| Formula | Space group | Theory | Remark | Formation energy [eV per atom] |
|---|---|---|---|---|
| YGaInP₃ | P6₃mc, No. 186 | hybrid DFT (HSE06) | doubtful: it includes the strain energy of another functional's geometry | -0.61 |
| PtRhGe | F4̄3m, No. 216 | PET-OMat-S (machine-learned potential) | - | -0.46 |
| TiPS | P4/nmm, No. 129 | SG4 | - | -1.12 |
| CaH₄Se₂Br₂ | C2/m, No. 12 | AM05 | - | -0.63 |